First-principles data

r2SCAN+rVV10//rev-vdW-DF2 gives the reaction CH3C(CH3)OH* → CH3C(CH2)OH* + H* on Ni(111) (remark: the same calculation in rev-vdW-DF2 missed its lab check) an activation energy (E_a) relative to the adsorbed reactant state of 0.62 eV.
harmonic transition-state theory on rev-vdW-DF2 gives the reaction Co(Cp)* → Co* + (Cp)* on Si-terminated CoSi2(111) precovered with 16.1 Si per nm² (1.12 nm² cell) (remark: this method missed its lab check on clean surfaces' barriers) a log₁₀ of the forward rate constant k_f (s⁻¹) at 200 °C of -4.6, a log₁₀ of the forward rate constant k_f (s⁻¹) at 300 °C of -1.6, a log₁₀ of the forward rate constant k_f (s⁻¹) at 400 °C of 0.6 and a log10 of the reverse rate constant in s⁻¹ at 300 °C, per site at unit coverages of 8.9.
ωB97M-V//PBE0-D3(BJ) gives the gas-phase reaction MgBr2 + H2O → MgBr(OH) + HBr (remark: not checked against measurements) a heat of reaction at 298 K (ΔH, negative if exothermic) of 80.1 kJ mol⁻¹, a Gibbs free energy of reaction at 298 K and 1 bar of 75 kJ mol⁻¹, a Gibbs free energy of reaction at 500 K and 1 bar of 71 kJ mol⁻¹ and a Gibbs free energy of reaction at 700 K and 1 bar of 67 kJ mol⁻¹.
detailed balance with unit sticking on r2SCAN+rVV10//rev-vdW-DF2 predicts that CH3Br on Al-terminated Al3Ti(110) (remark: the same calculation in rev-vdW-DF2 missed its lab check on binding energies) has a common logarithm of the desorption rate coefficient k_des in s⁻¹ at 200 °C of 11.2, a common logarithm of the desorption rate coefficient k_des in s⁻¹ at 300 °C of 11.7 and a common logarithm of the desorption rate coefficient k_des in s⁻¹ at 400 °C of 12.0.
r2SCAN + Kubo-Greenwood on PBEsol geometries gives random substitution of tantalum by tungsten in tantalum monocarbide in Fm-3m (2.9 per 100 lattice sites, or 6% of the Ta sites, atoms at rest, averaged over directions) (remark: not checked against measurements) an electrical resistivity in the T → 0 limit of 6.9 uOhm cm and a ρ_res/c (c = defect concentration) of 2.4 μΩ cm per % of sites.
r2SCAN-D4//ωB97X-D3(BJ) predicts that the gas-phase ion-pair formation e⁻ + GeCl3(Me-amd) → GeCl3⁻ + Me-amd⁺ (rearranged) + e⁻ (Me-amd: N,N'-dimethylacetamidinato) (remark: not checked against measurements) has a thermodynamic energy threshold E_thr at 0 K of 7.60 eV.
a collision-limit estimate on r2SCAN-D4//PBE0-D3(BJ) predicts that the gas-phase reaction TaCl4(NH2) → TaCl4 + NH2 (remark: not checked against measurements) has a log10(k∞,max/s⁻¹) at 200 °C of -19.5, a log10(k∞,max/s⁻¹) at 300 °C of -12.9 and a log10(k∞,max/s⁻¹) at 400 °C of -8.3.
HISS predicts that Cr on Hf's site in monoclinic HfO2 in P21/c (net spin 1 μB at charge +1 and 2 μB at charge 0) (remark: such values missed their lab check) has a luminescence band width at 0 K for capture of an electron by the defect with charge +1 of 0.58 eV.
r2SCAN predicts that TiSi2 (Strukturbericht C54), (113) twin boundary, S on Si site (substituting for Si 1.8 Å from the boundary plane, one solute atom per 0.72 nm², with a the shortest axis and c the longest) (remark: not checked against measurements) has an energy change on moving the solute from a substitutional site in bulk TiSi2 to the segregation site of -0.12 eV.
B2GP-PLYP-D3(BJ)//ωB97X-D3(BJ) gives the gas-phase dissociative electron attachment e⁻ + AlCl2(dmp) → AlCl2⁻ + dmp (dmp: 3-dimethylaminopropyl) (remark: not checked against measurements) a thermodynamic energy threshold E_thr at 0 K of 2.51 eV.
CCSD(T) with measured sublimation enthalpies gives the reaction Ru(Me-amd)2(CO)2(g) → Ru(s) + 2 C2H4(g) + 4 HCN(g) + 2 CO(g) + 3 H2(g) (Me-amd: N,N'-dimethylacetamidinate) a reaction enthalpy at 298 K of 6.92 eV.
HSE06 gives NO_Te defect in free-standing single-layer 2H-MoTe2 (remark: a lower bound, as the guest's own compounds aren't counted; not checked against measurements) a charge-neutral formation energy, Mo-rich limit, with N2 and O2 molecules as the N and O references of 0.34 eV and a charge-neutral formation energy, Te-rich limit, with N2 and O2 molecules as the N and O references of 0.84 eV.
r2SCAN gives an O atom (bonded to 3 In and 1 Ga; 3.70 Å from the defect) at interstitial H (charge -1; as H on metal; nearest metals In at 1.9 Å, In at 1.9 Å, In at 2.5 Å, In at 2.8 Å and Zn at 3.3 Å) in amorphous In-Ga-Zn oxide (In:Ga:Zn = 5:1:3) (remark: not checked against measurements; a learned potential made the glass; usually not the lowest form at this charge; without the cell's charged background, about 0.2 eV higher per unit of positive charge; with the core hole its sign may differ) an initial-state chemical shift of the O 1s binding energy from its mean in the defect-free film of 0.25 eV and an initial-state ΔBE(O 1s) vs. the same atom without the defect of -0.12 eV.
rev-vdW-DF2//r2SCAN+rVV10 predicts that the removal of one surface atom as AlF3(g) on initially bare RuAl(110), after adsorbing 4.0 F per nm² (1.00 nm² cell) (remark: not checked against measurements; a rebuilt layer, which a real surface needn't reach; an upper bound; r2SCAN+rVV10's magnetism here may be an artefact) has a removal energy at the easiest site found, with any ligands taken from the surface of 1.86 eV.
transition-state theory on r2SCAN-D4//PBE0-D3(BJ) predicts that the gas-phase reaction Sn(iBu)Cl3 → SnHCl3 + Me2C=CH2 (remark: not checked against measurements) has a log10 of the HPL rate constant k∞ in s⁻¹ at 200 °C of -14.3, a log10 of the HPL rate constant k∞ in s⁻¹ at 300 °C of -9.5 and a log10 of the HPL rate constant k∞ in s⁻¹ at 400 °C of -6.1.
ωB97M-V//ωB97X-D3(BJ) gives gaseous InMe2(vinyl) (name: dimethyl(vinyl)indium) (remark: not checked against measurements) a vertical ionization energy of 9.12 eV, an adiabatic ionization energy of 8.15 eV, an adiabatic electron affinity EA_ad of 0.31 eV and a negative-ion vertical detachment energy of 1.06 eV.